LaYBi(1 0 0) surface (P4/nmm), 4.6 Å thick film by HSE06 → work function 3.0 eV
MoRh2Al(1 1 0) surface (P4/mmm), 7.9 Å thick film by r2SCAN+D3(BJ)+SOC → work function 4.7 eV
Sc3SiTe2(0 1 0) surface (C2/m), 12.0 Å thick film by r2SCAN+SOC → work function 3.7 eV
Y5ZrSb6(0 1 0) surface (C2/m), 19.3 Å thick film by r²SCAN → work function 3.6 eV
Ta3Mo4, (001)-cut slab, roughly 11 Å in thickness, corresponding to a {100} face of the cubic parent by PBEsol → work function 4.0 eV
Sc3In2Te6(1 1 0) surface (C2/m), 17.8 Å thick film by HSE06 → work function 4.8 eV
Li2BaMg2Si2(10-10) surface (R-3m), 6.5 Å thick film by PBEsol → work function 3.2 eV
Ti2Ta2NbRu5(1 1 0) surface (P4/mmm), 8.6 Å thick film by MGGAC → work function 4.7 eV
Ta4Ru3Al (P4/mmm), (110) surface, 6.3 Å film by PBEsol → work function 4.5 eV
Zr2Si(1 0 0) surface (I4/mmm), 9.7 Å thick film by HSE06 → work function 3.5 eV
BaRuZnP, (100)-cut slab, roughly 8 angstroms thick, using the ordered phase's crystallographic axes by PBEsol → work function 2.9 eV
HfZr5In4 (P4/mmm), (110) surface, 8.8 Å film by r2SCAN+SOC → work function 3.9 eV
Zn2ZrGe2(1 0 0) surface (Cmcm), 7.6 Å thick film by r2SCAN+D3(BJ)-ATM → work function 4.6 eV
PdNiGe2(0 1 0) surface (P21/m), 7.0 Å thick film by HISS → work function 4.6 eV
NbMo2(0 0 1) surface (I4/mmm), 14.3 Å thick film by r2SCAN+SOC → work function 3.8 eV
Zr2NbIn, (110) film, about 12 Å thick, with Pb for the outermost In by rev-vdW-DF2 → work function 4.5 eV